Calculated properties

When an α-In2Se3-type monolayer of Al2Se3 at the transition state of uniform reversal with its dipole like the polar form's (fourfold site at the bottom and sixfold site at the top, vertical D/ε0 field applied, sign positive up, ionic positions fixed) is calculated with LDA (remark: not checked against measurements), the relative energy at -2 V/nm (polar phase at the same field taken as zero) is 75.18 meV per 5-atom cell, the relative energy at -1 V/nm (polar phase at the same field taken as zero) is 70.87 meV per 5-atom cell, the relative energy at -0.4 V/nm (polar phase at the same field taken as zero) is 68.32 meV per 5-atom cell, the relative energy at 0 V/nm (polar phase at the same field taken as zero) is 66.63 meV per 5-atom cell, the relative energy at 0.4 V/nm (polar phase at the same field taken as zero) is 64.95 meV per 5-atom cell and the relative energy at 1 V/nm (polar phase at the same field taken as zero) is 62.45 meV per 5-atom cell.